Calculated properties

Formula  Case  Theory  Remark  Interfacial O–Rh contact density (O in the film, Rh in the electrode) [per nm²]  Minimum distance between O in the film and Rh in the electrode [Å]  Average O–Rh contact length (O in the film, Rh in the electrode) [Å]  Interfacial Zr–Rh contact density (Zr in the film, Rh in the electrode) [per nm²]  Minimum distance between Zr in the film and Rh in the electrode [Å]  Average Zr–Rh contact length (Zr in the film, Rh in the electrode) [Å]
a shorted capacitor of polar (Pca21) Hf0.5Zr0.5O2 (111) between Rh(111) electrodes  6 cation planes thick, ordered alloy, fcc Rh strained to fit the film, abrupt single-domain model, polarization counted from cubic fluorite, with 1/2 F added for each outermost cation at its top interface, polarized toward the top interface, at the interface that the polarization points away from  r2SCAN+rVV10  not checked against measurements; the film became distorted at an interface  11.0  1.97  2.16  17.7  2.94  3.46